crystal & system & functional & remark & relative energy (polar Pca2_1 phase = 0) [meV per formula unit] \\
\hline
Sr/Ta-codoped ZrO2 in the antipolar Pbca phase, 3.12 cation% Sr and 6.25 cation% Ta & stress-free, one quasi-random Zr29Ta2SrO64 cell & r2SCAN & not checked against measurements & -10.5 \\
ZrO2 in the tetragonal P42/nmc structure with Pr replacing 6.25% of the cations, charge-balanced by vacancies on 1.56% of the O sites & stress-free, one quasi-random Zr30Pr2O63 cell & HSE06 on r2SCAN+rVV10 geometries & the same calculation in r2SCAN+rVV10 missed its lab check & 4.1 \\
scandium and tungsten co-doped tetragonal-phase HfO2 (P42/nmc), at 6.25% and 3.12% of cation sites, respectively & stress-free, one quasi-random Hf29Sc2WO64 cell & LDA & the same calculation in r2SCAN+rVV10 missed its lab check & 59.5 \\
ZrO2 in the tetragonal P42/nmc structure with Tm replacing 12.5% of the cations, charge-balanced by vacancies on 3.12% of the O sites & stress-free, one quasi-random Zr28Tm4O62 cell & r2SCAN+rVV10 & this method missed its lab check & -39.9 \\
ZrO2 in the tetragonal P42/nmc structure with Tb replacing 18.8% of the cations, charge-balanced by vacancies on 4.69% of the O sites & stress-free, one quasi-random Zr26Tb6O61 cell & r2SCAN & the same calculation in r2SCAN+rVV10 missed its lab check; the polar phase is strongly distorted; a more distorted form of the stress-free polar phase is lower; the tetragonal cell has distorted in this method; nearer to cubic than to tetragonal & -66.8 \\
antipolar orthorhombic (Pbca) Hf0.5Zr0.5O2 with Mg on 3.12% of the cation sites and Ta on 6.25% of the cation sites & stress-free, one quasi-random Zr15Hf14Ta2MgO64 cell & LDA & not checked against measurements & -15.7 \\
lanthanum and phosphorus co-doped tetragonal-phase HfO2 (P42/nmc), at 6.25% and 6.25% of cation sites, respectively & stress-free, one quasi-random Hf28La2P2O64 cell & HSE06 on r2SCAN+rVV10 geometries & the same calculation in r2SCAN+rVV10 missed its lab check; the polar phase is strongly distorted; the tetragonal cell is distorted, and is tetragonal only on average & -80.4 \\
HfO2 in the tetragonal P42/nmc structure with Tm replacing 12.5% of the cations, charge-balanced by vacancies on 3.12% of the O sites & stress-free, one quasi-random Hf28Tm4O62 cell & r2SCAN & the same calculation in r2SCAN+rVV10 missed its lab check; the tetragonal cell is distorted, and is tetragonal only on average & -5.9 \\
P42/nmc-phase ZrO2 whose cation sites are 3.12% Al and whose anion sites are 1.56% Cl & stress-free, one quasi-random Zr31AlO63Cl cell & r2SCAN & the same calculation in r2SCAN+rVV10 missed its lab check & 22.2 \\
monoclinic (P21/c) HfO2 with Sr on 6.25% of the cation sites and Nb on 12.5% of the cation sites & stress-free, one quasi-random Hf26Nb4Sr2O64 cell & r2SCAN+rVV10 & not checked against measurements & -55.7 \\
HfO2 in the tetragonal P42/nmc structure with Tb replacing 6.25% of the cations, charge-balanced by vacancies on 1.56% of the O sites & stress-free, one quasi-random Hf30Tb2O63 cell & r2SCAN+rVV10 & this method missed its lab check & 40.1 \\
scandium and vanadium co-doped tetragonal-phase HfO2 (P42/nmc), at 9.38% and 9.38% of cation sites, respectively & stress-free, one quasi-random Hf26Sc3V3O64 cell & LDA & the same calculation in r2SCAN+rVV10 missed its lab check; the tetragonal cell is distorted, and is tetragonal only on average & -0.8 \\
monoclinic (P21/c) HfO2 with Al on 12.5% of the cation sites and W on 6.25% of the cation sites & stress-free, one quasi-random Hf26Al4W2O64 cell & r2SCAN+rVV10 & not checked against measurements & -62.7 \\
Ca/W-codoped ZrO2 in the antipolar Pbca phase, 3.12 cation% Ca and 3.12 cation% W & stress-free, one quasi-random Zr30CaWO64 cell & LDA & not checked against measurements & -14.8 \\
monoclinic (P21/c) ZrO2 with N on 1.56% of the anion sites and Cl on 1.56% of the anion sites & stress-free, Zr32O62NCl cell & LDA & not checked against measurements & -43.6 \\
aluminum and fluorine co-doped monoclinic Hf0.5Zr0.5O2 (P21/c) with cation-site and anion-site dopant fractions of 6.25% and 3.12% respectively & stress-free, one quasi-random Hf15Zr15Al2O62F2 cell & r2SCAN+rVV10 & not checked against measurements & -37.7 \\
gallium and vanadium co-doped tetragonal-phase ZrO2 (P42/nmc), at 3.12% and 3.12% of cation sites, respectively & stress-free, one quasi-random Zr30GaVO64 cell & PBEsol & the same calculation in r2SCAN+rVV10 missed its lab check & -6.5 \\
Sr/W-codoped ZrO2 in the antipolar Pbca phase, 6.25 cation% Sr and 6.25 cation% W & stress-free, one quasi-random Zr28Sr2W2O64 cell & r2SCAN & not checked against measurements & -7.9 \\
tetragonal (P42/nmc) HfO2 with S on 1.56% of the anion sites & stress-free, Hf32O63S cell & r2SCAN+rVV10 & this method missed its lab check; the tetragonal cell is distorted, and is tetragonal only on average & 80.0 \\
Ge/Ce-codoped Hf0.5Zr0.5O2 in the antipolar Pbca phase, 3.12 cation% Ge and 3.12 cation% Ce & stress-free, one quasi-random Hf15Zr15GeCeO64 cell & HSE06 on r2SCAN+rVV10 geometries & not checked against measurements & 9.4 \\
(Ba, Mo) co-doped monoclinic HfO2 (P21/c) with 3.12% Ba and 3.12% Mo on the cation sites & stress-free, one quasi-random Hf30BaMoO64 cell & r2SCAN & not checked against measurements & -44.9 \\
dual cation-doped m-Hf0.5Zr0.5O2 (P21/c) with Al on 6.25% and Gd on 6.25% of cation sites and charge-compensating vacancies on 3.12% of O sites & stress-free, one quasi-random Hf14Zr14Al2Gd2O62 cell & LDA & not checked against measurements; a more distorted form of the stress-free monoclinic phase is lower & -25.4 \\
Ca:ZrO2, tetragonal P42/nmc, 3.12% cation-site substitution with 1.56% compensating and 3.12% additional uncompensated O-site vacancies & stress-free, one quasi-random Zr31CaO61 cell & r2SCAN & the same calculation in r2SCAN+rVV10 missed its lab check & 12.3 \\
(Y, W) co-doped monoclinic HfO2 (P21/c) with 6.25% Y and 3.12% W on the cation sites & stress-free, one quasi-random Hf29Y2WO64 cell & HSE06 on r2SCAN+rVV10 geometries & not checked against measurements & -60.3 \\